Computed values

Compound & Space group & System & Functional & Remark & Result & observed \\
\hline
EuIrP & P213 & - & DFT-r2SCAN & - & atomic volume 20.4 Å^3/atom & - \\
CuAlSnSe4 & I-4 & - & r2SCAN+rVV10 & - & atomic volume 24.6 Å^3/atom & - \\
NaAuGe & Pnma, no. 62 & - & DFT-r2SCAN & - & formation energy -0.29 eV atom⁻¹ & - \\
InF3 & Im-3 & no spin & DFT-PBE & - & theoretical density 4.19 g/cm3; E_coh 3.94 eV atom⁻¹ & InF3 (R-3c): cohesive energy 4.31 eV per atom (heats of formation); InF3 (hexagonal, R-3c): density 4.39 g/cm³ (298 K) \\
matlockite-type BaIF & - & - & DFT-PBEsol & - & proportion of the expansion from γ > 0 modes offset by γ < 0 modes at 300 K in PBEsol 0.0 % & - \\
Nb2SiTe4 & P21/c, no. 14 & - & DFT-r2SCAN & - & theoretical density 6.25 g/cm3; E_compound − E_competing phases -30 meV per atom; E_coh 4.36 eV atom⁻¹ & - \\
Sr4BiNTe & I4mm, no. 107 & - & r2SCAN+rVV10 & - & theoretical density 5.30 g/cm3; E_compound − E_competing phases 31 meV per atom; E_coh 3.86 eV atom⁻¹ & - \\
ScMoB3 & Cmcm, no. 63 & - & DFT-r2SCAN & - & magnetic moment 0.00 μB per atom & - \\
Ca4IrO6 & R-3c & - & DFT-HSE06 & - & calculated VBM–CBM gap 1.36 eV & - \\
UAsN & P4/nmm & - & DFT-r2SCAN & - & theoretical density 10.98 g/cm3; E_compound − E_competing phases 115 meV per atom; E_coh 5.59 eV atom⁻¹; total density of states (TDOS) at EF 0.60 per eV per atom & - \\
ZrMoPd6 & P63/mmc & metal: Mg, role: anode & DFT-r2SCAN & - & average potential for magnesium uptake down to 0.05 V 0.22 V; Mg storage capacity down to 0.05 V 914 mAh/g; volumetric change when discharged against magnesium to a 0.05 V cut-off 233 % & - \\
Cs3SeS2 & P-62m & - & DFT-r2SCAN & - & calculated VBM–CBM gap 1.50 eV & - \\
chalcopyrite AgAlS2 & - & - & DFT-PBE & - & magnetic moment 0.00 μB per atom & - \\
Ni3InH & P63/mmc, no. 194 & - & DFT-PBE & - & theoretical density 8.96 g/cm3; E_compound − E_competing phases -29 meV per atom; E_coh 3.89 eV atom⁻¹; total density of states (TDOS) at EF 0.39 per eV per atom & - \\
WOCl3 & P-421m & - & DFT-r2SCAN & - & atomic volume 23.5 Å^3/atom & - \\
V2OsIr2Zn & P-4m2 & - & DFT-r2SCAN & - & magnetic moment 0.10 μB per atom & - \\
Li3Fe2V3O8 & C2/m, no. 12 & - & r2SCAN+U & the magnetic order is undecided & magnetic moment 0.38 μB per atom & - \\
FeCoSi & Immm & - & DFT-r2SCAN & - & formation energy -0.35 eV atom⁻¹ & - \\
Ca2Zr3Ni5Sb5 & Imm2, no. 44 & - & DFT-PBE & - & formation energy -0.72 eV atom⁻¹ & - \\
CsScSn2Te6 & P1 & - & HSEsol & - & formation energy -0.62 eV atom⁻¹ & - \\
Lu3ZrRh4 & Im-3m, no. 229 & - & DFT-PBE & - & atomic volume 18.7 Å^3/atom & - \\
NiCu3Sb2 & P-4m2, no. 115 & - & DFT-r2SCAN & - & theoretical density 8.67 g/cm3; E_compound − E_competing phases 64 meV per atom; E_coh 3.60 eV atom⁻¹; total density of states (TDOS) at EF 0.38 per eV per atom & - \\
Co(OH)2 & P212121 & - & DFT-r2SCAN & - & atomic volume 10.5 Å^3/atom & - \\
CaCoTc2O6 & Pmc21, no. 26 & - & r2SCAN+U & the magnetic order is undecided & maximum on-site magnetic moment 2.56 Bohr magnetons; volume magnetization μ0M 0.32 T; min(E_non-FM) − EFM -172 meV per magnetic atom & - \\
Ga3SiCl6 & R3, no. 146 & - & r2SCAN+D4 & - & formation energy -1.06 eV atom⁻¹ & - \\
BiPdO2I & Cmcm, no. 63 & - & DFT-HSE06 & - & atomic volume 20.6 Å^3/atom & - \\
PrPt3B & P4mm, no. 99 & - & DFT-PBE & - & theoretical density 14.52 g/cm3; E_compound − E_competing phases -22 meV per atom; total density of states (TDOS) at EF 0.13 per eV per atom & - \\
Cs2AcTe2 & R-3m, no. 166 & - & optB86b-vdW & - & magnetic moment 0.00 μB per atom & - \\
KEuGeS4 & P21 & - & DFT-PBE & - & magnetic moment 0.86 μB per atom & - \\
Mn2AlGeTe6 & R3 & - & DFT-r2SCAN & - & formation energy -0.33 eV atom⁻¹ & - \\
Na2AuTl & Pnma, no. 62 & treated as non-magnetic & DFT-r2SCAN & - & theoretical density 7.58 g/cm3; E_coh 2.18 eV atom⁻¹; total density of states (TDOS) at EF 0.35 per eV per atom & - \\
CaBeSi & P63/mmc, no. 194 & - & r2SCAN+rVV10 & - & formation energy -0.41 eV atom⁻¹ & - \\